## amorphous In-Ga-Zn oxide (In:Ga:Zn = 1:2:1), O atom (neighbours Ga at 1.95 Å (which has 4 O), Ga at 1.95 Å (4 O), In at 2.25 Å (5 O), Zn at 2.32 Å (4 O); 1.58 Å from the defect) at an O vacancy (charge +2; the missing O was bonded to 1 In, 1 Ga and 1 Zn; nearest metals Ga at 1.9 Å, Zn at 2.1 Å, In at 3.0 Å, In at 3.1 Å and In at 3.4 Å)
LAK on r2SCAN geometries results
remark: such values missed their lab check; a learned potential made the glass; the structure isn't a minimum in HSE06; includes a lasting rearrangement of the glass; the sign means little, as η is near 1
¹⁷O quadrupolar coupling constant C_Q: 3.23 MHz
asymmetry parameter η of the electric field gradient tensor: 0.97